Compound, Space group, System, Theory, Remark, r2SCAN energy of H₂S fragments coadsorbed on neighboring sites [eV]
(101) Pt₃Sc₂Si₅ surface, Ibam, -, r²SCAN, "on (101), S next to Sc and Si, H to Pt and Sc", -0.95
La2Pt6Al, P-3m1, (0001) surface, r²SCAN, "on (0001), next to La and Pt", -0.65
(011) PPd₂Pt surface, Pnma, -, r²SCAN, "on (011), S next to Pd, H to Pd and Pt", -1.26
LaPd2Ga2, P4/nmm, (112) surface, r²SCAN, "on (112), S next to La and Pd, H to Ga, La and Pd", -1.51
(113̄) HfNi₃Si₂ surface, C2/m, -, r²SCAN, "on (11−3), next to Hf and Ni", -2.51
(101) La₈Pt₁₇Sb₁₄ surface, I4cm, -, r²SCAN, "on the PtSb side of (101), S next to La and Pt, H to Pt", -1.74
(112) CaIn₅Pd surface, P4/mmm, -, r²SCAN, "on (112), nearest to In", -0.79
TmNiGa4, Cmcm, (112) surface, r²SCAN, "on (112), S next to Ni and Tm, H to Ga and Tm", -1.44